- TaNb₂CN₂ (No. 71): PET-OMAD-S (machine-learned potential) VRH shear modulus G 151.7 GPa, polycrystalline Young's modulus (Hill) 387.9 GPa
- InGa₅Al₂P₈ (No. 82): SevenNet-l3i5 (machine-learned potential) VRH shear modulus G 38.71 GPa, polycrystalline Young's modulus (Hill) 98.52 GPa, maximum phonon frequency at Γ (simulation cell) 404.1 cm-1, enthalpy of mixing ΔH_mix from the I4̄2m end members In₃AlP₄ and Ga₃AlP₄ 3.891 meV atom⁻¹, ν_VRH 0.273, Vickers hardness predicted by an empirical model 5.845 GPa
- TiCoPtAl (No. 47): PET-OMat-S (machine-learned potential) VRH shear modulus G 66.86 GPa, polycrystalline Young's modulus (Hill) 177.6 GPa, ν_VRH 0.329
- CsLiBr₂ (No. 129): DFT (PBE) VRH shear modulus G 5.17 GPa, polycrystalline Young's modulus (Hill) 13.80 GPa, c11 21.99 GPa, c12 20.36 GPa, c13 4.39 GPa, c33 25.43 GPa
- Ge₅STe₄ (No. 8): DFT (PBEsol) VRH shear modulus G 31.89 GPa, polycrystalline Young's modulus (Hill) 77.34 GPa, ν_VRH 0.213, longitudinal wave speed cL in a polycrystal 3.785 km/s, polycrystalline shear wave velocity 2.286 km/s
- Hf2TiVN4 (Cmmm): PET-OMat-S (machine-learned potential) VRH shear modulus G 132.8 GPa, polycrystalline Young's modulus (Hill) 337.7 GPa, ν_VRH 0.271
- La₃Ag₃AuSn₄ (No. 8): PET-MAD-S 1.6 (machine-learned potential) VRH shear modulus G 32.98 GPa, polycrystalline Young's modulus (Hill) 84.36 GPa, maximum phonon frequency at Γ (simulation cell) 166.1 cm-1, enthalpy of mixing ΔH_mix from the C2/m end members La₃Ag₄Sn₄ and La₃Au₄Sn₄ -3.230 meV atom⁻¹
- TaNbP₂ (No. 7): MACE-MPA-0 (machine-learned potential) VRH shear modulus G 122.1 GPa, polycrystalline Young's modulus (Hill) 307.8 GPa, maximum phonon frequency at Γ (simulation cell) 308.6 cm-1, enthalpy of mixing ΔH_mix from the I41md end members NbP and TaP 1.056 meV atom⁻¹, ν_VRH 0.260, longitudinal wave speed cL in a polycrystal 6.473 km/s